According to optB88-vdW//rev-vdW-DF2, *CH3CH → *CH2CH + *H over Mo(110) (remark: not checked against measurements) has a ΔE_rxn (species adsorbed separately) of -0.63 eV. According to rev-vdW-DF2, the reaction CH3CH2I* → C2H5* + I* on Ru(0001) (remark: not checked against measurements) has a ΔE_rxn (species adsorbed separately) of -1.63 eV.